Within rev-vdW-DF2//r2SCAN+rVV10, the etch step (*Ge)(*GeH)(*Si)Si(OH) + H2O(g) → (*Ge)(*Si)Si(OH)2 + *GeH2 (H2O breaking the Si-Ge dimer bond) on H-covered Si$_{0.5}$Ge$_{0.5}$(100) surface (2×1, 1 H on each dimer atom) (at the Si that starts bonded to O at 1.66, Si at 2.36, Ge at 2.40 and Ge at 2.46 Å, whose 2.46 Å bond breaks, 1.22 nm² cell) (remark: r2SCAN+rVV10 missed its lab check on barriers; one random arrangement of the alloy) is found to have an activation barrier (from the adsorbed state) of 1.11 eV, a transition-state energy (relative to the separated reactants) of 0.68 eV and a reverse barrier of 1.60 eV.
Within RPBE//r2SCAN+rVV10, the reaction O-InMe2* + NH3 → O-InMe(NH2)* + CH4 (co-reactant's ligand exchange; following O-H* + InMe3 → O-InMe2* + CH4; the grafted In is bonded to one O and one OH of the surface) on α-cristobalite SiO2(101) with 4.9 single silanols per nm² (1.63 nm² cell) (remark: r2SCAN+rVV10 missed its lab check on barriers) is found to have an activation barrier (from the adsorbed state) of 1.29 eV, a transition-state energy (relative to the separated reactants) of 0.71 eV and a reverse barrier (from the adsorbed products) of 1.21 eV.
The reaction butanal → C4H7O* + H* (by C-H scission) on TiN(111) terminated by a full O overlayer where the next N plane would sit, with one H per three O (0.93 nm² cell) was studied in r2SCAN+rVV10 (remark: this method missed its lab check on barriers; a lower path may exist), where its activation barrier (from the adsorbed state) equals 3.55 eV and its transition-state energy (relative to the separated reactants) equals 2.76 eV.
Within HSE06-D3(BJ)//r2SCAN+rVV10, the reaction W(CO)6 → W(CO)5* + CO on amorphous Si$_{3}$N$_{4}$, surface groups: 4.3 NH$_{2}$/nm² + 4.3 NH/nm² (1.16 nm² cell) (remark: r2SCAN+rVV10 missed its lab check on barriers; its edge-sharing tetrahedra may be unusually reactive; one patch of a glass that a learned potential made; the slab has a lower form) is found to have an activation barrier (from the adsorbed state) of 1.36 eV and a transition-state energy (relative to the separated reactants) of 0.64 eV.